compound & symmetry & case & method & remark & result \\
\hline
Ag2GeS2Se & Cmc21 & - & GW (G0W0 from PBEsol) & - & calculated min. direct gap 1.189 eV \\
Pt5AgSi & P4/mmm & Al substituting for Si, 1 in 4 & rMS-RPBEl & doubtful: it includes the strain energy of another functional's geometry & energy of substitution 0.37 eV \\
PtSeO$_{3}$ & P2$_{1}$/m, #11 & - & HSE & - & calculated E$_{gap}$ 3.24 eV \\
Ti$_{5}$In$_{4}$Al (101) & P4/mmm, #123 & film thickness 5.8 Å & HSE & - & calculated E$_{gap}$ 0.00 eV \\
Ni3Ti-type TiPd$_{3}$ & - & hafnium-on-titanium substitution (site 1 of 2), on 1 of 12 sublattice sites & HISS & - & density of states within about 0.4 eV of the Fermi energy 0.240 states/eV per atom \\
Ca$_{2}$Mg$_{6}$Y & P6/mmm, #191 & - & TPSS & - & density of states within about 0.4 eV of the Fermi energy 0.836 states/eV per atom \\
aluminum monoxycarbide (110) & I$\bar{4}$2d, #122 & film thickness 4.7 Å & GAM & - & surface energy per unit area 1.68 J/m^2 \\
Zr$_{2}$Ge & I4/mcm, #140 & - & DFT-LDA & - & density of states within about 0.2 eV of the Fermi energy 0.537 states/eV per atom \\
Pb4Cd2Sn2AsTe7 & P1 & close pair & DFT-LDA & - & calculated HOMO-LUMO gap 0.000 eV \\
Au$_{5}$Sn$_{4}$ (101) & I4/m, #87 & film thickness 11.3 Å & WC & doubtful & density of states within about 0.2 eV of the Fermi energy 0.336 states/eV per atom \\
CaMgIn (100) & P4/nmm, #129 & film thickness 4.4 Å & r2SCAN+SOC & - & calculated E$_{gap}$ 0.00 eV \\
Ag$_{2}$BeI$_{4}$ & I$\bar{4}$2m, #121 & (101)-oriented surface, 5.6 Å film & HISS & doubtful: it includes the strain energy of another functional's geometry & surface energy per unit area 0.08 J/m^2 \\
MgZn2WN4 & I-42m & (100) surface, 9.4 Å film & HSE & - & calculated E$_{gap}$ 1.29 eV \\
BaCaSnAsP & Cmc21 & - & r²SCAN & - & average volume per atom 29.7 Å³ per atom \\
RbNaCdO$_{2}$ (001) & C2/c, #15 & film thickness 4.8 Å & HSE & - & avg. NN distance r$_{NN}$ 2.250 Å; film thickness measured between the outermost atomic centers 3.253 Å; minimum interatomic distance 2.091 Å \\
In$_{3}$Al$_{3}$B$_{2}$N$_{8}$ & Cmm2, #35 & neutral missing aluminum atom (site 2 of 2), 32-atom supercell & r²SCAN & - & M$_{tot}$ per cell 3 μB; largest on-site spin moment 0.448 μB \\